DFT-HSE06 predicts that N_Si substitutional impurity at the CoSi2(001)∥Si(001) interface, sevenfold-coordinated variant (1.69×10¹⁴ per cm²) (remark: another sort of site lies lower; a lone dopant may differ; an idealized interface; the same calculation in r2SCAN failed its lab check) has an electron injection barrier at the contact of 0.62 eV and a hole barrier height of 0.53 eV.

r2SCAN+rVV10 with HSE06 band edges predicts that hexagonal Ti(0001) deposited on rhombohedral MgPSe3(0001) (remark: this method failed a lab check: a barrier's change between two metals on one substrate) has an n-type Schottky barrier of 2.05 eV and a p-type Schottky barrier of 0.96 eV.

r2SCAN with HSE06 band edges predicts that the interface between VPt3 and O-terminated diamond(100) (remark: this method failed its lab check) has an n-type Schottky barrier of 3.09 eV and a p-type Schottky barrier of 2.20 eV.

r2SCAN with HSE06 band edges gives the interface between VCoSi and SiGe(110) (remark: this method failed its lab check) an n-type Schottky barrier of 0.63 eV and a p-type Schottky barrier of 0.40 eV.

r2SCAN with HSE06 band edges gives the interface between CuTe and ZnO(000-1) (remark: this method failed its lab check) an n-type Schottky barrier of 0.73 eV and a p-type Schottky barrier of 1.77 eV.

r2SCAN with hybrid band edges predicts that amorphous Hf0.5Zr0.5O1.22N0.52 deposited on GaN (remark: a learned potential made the glass; this method failed a lab check: barrier for electrons) has a conduction-band offset ΔEc (Hf0.5Zr0.5O1.22N0.52 relative to GaN) of 0.575 eV.

r2SCAN with HSE06 band edges gives the interface between WB2 and SiGe(110) (remark: this method failed its lab check) an n-type Schottky barrier of 0.63 eV and a p-type Schottky barrier of 0.41 eV.

r2SCAN+rVV10 with HSE06 band edges predicts that tetragonal TaP(001) deposited on cubic ZnS(100) (remark: this method failed a lab check: a barrier's change between two metals on one substrate) has an n-type Schottky barrier of 2.16 eV and a p-type Schottky barrier of 1.24 eV.

r2SCAN with HSE06 band edges predicts that Zr2Pd on GaN(10-10) (remark: this method failed its lab check) has an n-type Schottky barrier of 0.71 eV and a p-type Schottky barrier of 2.44 eV.

r2SCAN+rVV10 with HSE06 band edges gives monoclinic NbAs2(20-1) deposited on orthorhombic ScAlN2(110) [wurtzite (10-10)] (remark: this method failed a lab check: a barrier's change between two metals on one substrate) an n-type Schottky barrier of 1.97 eV and a p-type Schottky barrier of 2.24 eV.

r2SCAN with HSE06 band edges predicts that the interface between Er and AlN(000-1) (remark: this method failed its lab check; 4f levels left out) has an n-type Schottky barrier of 2.03 eV and a p-type Schottky barrier of 3.57 eV.

r2SCAN with hybrid band edges gives amorphous Al0.7Sc0.3O1.29N0.14 on GaN (remark: a learned potential made the glass; this method failed a lab check: barrier for electrons) a conduction-band offset ΔEc (Al0.7Sc0.3O1.29N0.14 relative to GaN) of 2.024 eV.

r2SCAN+rVV10 with HSE06 band edges gives Pm-3m MgPd(110) on F-43m AlSb(110) (remark: this method failed a lab check: a barrier's change between two metals on one substrate) an n-type Schottky barrier of 1.04 eV and a p-type Schottky barrier of 0.51 eV.

r2SCAN+rVV10 with HSE06 band edges predicts that hexagonal PtSn(10-10) deposited on 2H delafossite AgAlO2(10-10) (remark: this method failed a lab check: a barrier's change between two metals on one substrate) has an n-type Schottky barrier of 0.49 eV and a p-type Schottky barrier of 2.39 eV.

r2SCAN+rVV10 with HSE06 band edges gives tetragonal TaO2(100) deposited on tetragonal SrO2(001) (remark: this method failed a lab check: a barrier's change between two metals on one substrate) an n-type Schottky barrier of 3.37 eV and a p-type Schottky barrier of 1.33 eV.

r2SCAN with HSE06 band edges gives the interface between Au5Sn and α-Ga2O3(0001) (remark: this method failed its lab check) an n-type Schottky barrier of 1.63 eV and a p-type Schottky barrier of 3.00 eV.